First-principles data

According to r²SCAN ΔSCF, an In atom (with a share of the trapped electrons; neighbours O at 2.17, 2.18, 2.22 and 2.25 Å; nearest metal In at 2.94 Å; 3.19 Å from the defect) at interstitial H (charge -1; as a hydroxyl; nearest metals Zn at 2.2 Å, Ga at 2.2 Å, Ga at 2.6 Å, Zn at 2.8 Å and In at 3.1 Å) in amorphous InGaZnO4 (a-InGaZnO4) (remark: not checked against measurements; a learned potential made the glass; metals trap two of the electrons, and in HSE06 such forms are almost never as stable as charge +1; includes a lasting rearrangement of the glass; without the cell's charged background, about 0.2 eV higher per unit of positive charge) has a core-level In 3d binding-energy shift (relative to its element's mean in the defect-free film) of -0.07 eV.